{"compound": "body-centered cubic tantalum metal", "method": "PBE", "DOS near E_F (about ±0.2 eV) [states/eV per atom]": 1.342, "average v_F [10⁵ m/s]": 5.908}
{"compound": "Pb2SSe", "space_group": "R-3m, rhombohedral", "method": "PBE", "crystal density [g/cm³]": 7.674, "avg. NN distance r_NN [Å]": 3.033, "unit cell dimension a [Å]": 4.316, "lattice parameter c [Å]": 21.15, "average Pb-site bond length (6 nearest neighbors) [Å]": 3.052}
{"compound": "Ga3InO6", "space_group": "Cm", "method": "WC", "cell volume per atom [Å^3/atom]": 11.6}
{"compound": "Zn4S3Se", "space_group": "Pm, monoclinic", "method": "r²SCAN", "unit cell dimension a [Å]": 6.325, "lattice constant b [Å]": 3.852, "lattice parameter c [Å]": 6.674, "crystal density [g/cm³]": 4.460, "avg. NN distance r_NN [Å]": 2.345, "cell angle beta (conventional cell) [deg]": 90.03}
{"compound": "InAlSb2", "space_group": "R3m", "method": "PBE+D3", "cell volume per atom [Å^3/atom]": 32.7}
{"compound": "MgZnSnGeO6", "space_group": "R3, rhombohedral", "method": "SevenNet-l3i5 (machine-learned potential)", "cell volume per atom [Å^3/atom]": 11.0}
{"compound": "wurtzite GaN", "space_group": "P63mc", "measured": "Debye temperature 600 K (298 K)", "method": "r²SCAN", "Debye characteristic temperature from elastic data [K]": 638.0}
{"compound": "WCu", "space_group": "P4/mmm, tetragonal", "system": "-3% biaxial strain parallel to (001)", "method": "PBEsol", "DOS near E_F (about ±0.2 eV) [states/eV per atom]": 0.618, "average v_F [10⁵ m/s]": 5.928, "mean in-plane stress σ_∥ (positive = tensile) [GPa]": -10.79}
{"compound": "indium monoiodide (InI)", "system": "two-dimensional crystal", "method": "r²SCAN", "hole effective mass m_h* harmonically averaged over directions [m_0]": 0.253}
{"compound": "V3Nb2C5", "space_group": "I4/mmm, tetragonal", "method": "r²SCAN", "DOS near E_F (about ±0.2 eV) [states/eV per atom]": 0.535}
{"compound": "ScBN2", "space_group": "Pmmn, orthorhombic", "method": "rev-vdW-DF2", "formation energy per atom [eV per atom]": -0.99}
{"compound": "In4P3As", "space_group": "R3m, rhombohedral", "method": "r²SCAN", "calculated energy gap [eV]": 0.74}